DFT results

PdPt3Fe4 in #65, +1% isotropic strain within the (010) plane by EAM (force field) -> energy relative to the unstrained cell 2.323 meV/atom, mean in-plane stress, positive in tension 2.885 GPa
VHf2CN2 in #44, -1.5% isotropic strain within the (010) plane by PET-OMAD-S (machine-learned potential) (remark: not the ground state) -> energy relative to the unstrained cell 9.328 meV/atom, mean in-plane stress, positive in tension -9.726 GPa
PtRuGeSi in #4, +3% (010) biaxial strain, out-of-plane dimension fixed by PET-OMat-S (machine-learned potential) -> energy relative to the unstrained cell 29.41 meV/atom, mean in-plane stress, positive in tension 9.941 GPa
InCu2ScO4 in #164, +3% isotropic strain within the (0001) plane by MACE-MPA-0 (machine-learned potential) -> energy relative to the unstrained cell 14.04 meV/atom, mean in-plane stress, positive in tension 5.168 GPa
Ni2AsBr in #115, uniaxially strained by +3.6% along [100], zero transverse strain by r2SCAN -> energy relative to the unstrained cell 7.836 meV/atom, uniaxial stress, positive in tension 3.662 GPa
carbon, 2D slab, +1.6% equibiaxial in-plane strain by LCBOP (force field) -> energy relative to the unstrained cell 15.88 meV/atom, mean in-plane stress, positive in tension 5.788 N/m
ordered Si0.5Ge0.5 in #8, +2% isotropic strain within the (001) plane by GFN1-xTB (tight binding) -> energy relative to the unstrained cell 8.544 meV/atom, mean in-plane stress, positive in tension 2.861 GPa
NaAg4Br5 in C2/m, +0.8% biaxial strain in the (001) plane by WC -> energy relative to the unstrained cell 0.280 meV/atom, mean in-plane stress, positive in tension 0.259 GPa
Tl2TeCl6 in #225, -2% strain applied along the [001] axis by LDA -> energy relative to the unstrained cell 0.794 meV/atom, uniaxial stress, positive in tension -0.440 GPa
thiospinel zinc thiochromite, -1% strain applied along the [001] axis by PET-OMat-S (machine-learned potential) -> energy relative to the unstrained cell 0.407 meV/atom, uniaxial stress, positive in tension -0.739 GPa
V3In3N8 in #6, +2.4% isotropic strain within the (001) plane by PBE -> energy relative to the unstrained cell 8.039 meV/atom, mean in-plane stress, positive in tension 3.678 GPa
wurtzite MgO in P63mc, +3% shear strain between [11-20] and [1-100] by PBE -> energy relative to the unstrained cell 1.670 meV/atom, shear stress 1.404 GPa
Ta2ScYO8 in #3, -0.75% strain applied along the [100] axis by MACE-MPA-0 (machine-learned potential) -> energy relative to the unstrained cell 0.336 meV/atom, uniaxial stress, positive in tension -1.123 GPa
CrMoW3N5 in #156, uniaxially strained by +1% along [0001], zero transverse strain by SevenNet-l3i5 (machine-learned potential) -> energy relative to the unstrained cell 2.136 meV/atom, uniaxial stress, positive in tension 6.653 GPa
rock-salt lead selenide in #225, +2% (001) biaxial strain, out-of-plane dimension fixed by PET-MAD-S 1.6 (machine-learned potential) -> energy relative to the unstrained cell 8.854 meV/atom, mean in-plane stress, positive in tension 2.242 GPa
Co3Cu in P-3m1, +1.5% biaxial strain in the (11-20) plane by PBEsol (remark: doubtful) -> energy relative to the unstrained cell 5.877 meV/atom